S on O's site next to Zr on Hf's site in monoclinic HfO2 (space group P21/c) (charge +1, spin 1/2, on the O site with 3 Hf at a mean 2.08 Å, about C1 symmetry, nucleus: O with 3 Hf at 2.06 to 2.23 Å and 1 S at 2.35 Å, 2.35 Å from the atom with the most spin) was studied in HSE06 hybrid DFT (remark: this charge is never the stable one), where its principal ¹⁷O hyperfine value (smallest in size) equals -7.06 MHz, its principal ¹⁷O hyperfine value (middle in size) equals -7.82 MHz, its principal ¹⁷O hyperfine value (largest in size) equals -145 MHz and its core-polarization part of the isotropic ¹⁷O hyperfine coupling equals 39.3 MHz.

The Hf_Al–N_O center in alpha-Al2O3 (charge -1, spin 1/2, about C1 symmetry, nucleus: O with 3 Al at 1.81 to 2.05 Å and 1 Hf at 2.21 Å, 2.21 Å from the atom with the most spin) was studied in HSE06 hybrid DFT, where its principal ¹⁷O hyperfine value (smallest in size) equals -8.45 MHz, its principal ¹⁷O hyperfine value (middle in size) equals -9.25 MHz, its principal ¹⁷O hyperfine value (largest in size) equals -20.3 MHz and its core-polarization part of the isotropic ¹⁷O hyperfine coupling equals 1.85 MHz.